Simulation summary

## SO$_2$F$_2$ in Fmm2
r2SCAN+rVV10 results
stabilisation energy of the self-trapped hole relative to the delocalised hole: 0.66 eV
self-trapped hole (STH) level above E$_v$: 1.61 eV

## SeO$_2$ in Ama2
r2SCAN+rVV10 results
stabilisation energy of the self-trapped hole relative to the delocalised hole: 0.48 eV
self-trapped hole (STH) level above E$_v$: 1.53 eV

## Li2MgBr4 in Fmmm
r2SCAN+rVV10 results
stabilisation energy of the self-trapped hole relative to the delocalised hole: 0.60 eV
self-trapped hole (STH) level above E$_v$: 1.97 eV
activation energy for hole hopping: 0.09 eV

## Te$_{24}$O$_{49}$ in P1
r2SCAN+rVV10 results
stabilisation energy of the self-trapped hole relative to the delocalised hole: 1.01 eV
self-trapped hole (STH) level above E$_v$: 2.14 eV

## ordered Ga$_{0.5}$Al$_{0.5}$Cl$_3$ in P-31m
r2SCAN+rVV10 results
stabilisation energy of the self-trapped hole relative to the delocalised hole: 0.77 eV
self-trapped hole (STH) level above E$_v$: 2.63 eV
activation energy for hole hopping: 0.19 eV

## ordered BaHf$_{0.5}$Zr$_{0.5}$O$_3$ in Fm-3m
r2SCAN results
stabilisation energy of the self-trapped hole relative to the delocalised hole: 0.35 eV
self-trapped hole (STH) level above E$_v$: 1.30 eV

## Sn(OH)F in P2$_1$2$_1$2$_1$
r2SCAN+rVV10 results
stabilisation energy of the self-trapped hole relative to the delocalised hole: 0.22 eV
self-trapped hole (STH) level above E$_v$: 1.35 eV

## ordered Hf$_{0.5}$Ti$_{0.5}$O$_2$ in I4$_1$md
r2SCAN results
stabilisation energy of the self-trapped hole relative to the delocalised hole: 0.20 eV
self-trapped hole (STH) level above E$_v$: 1.10 eV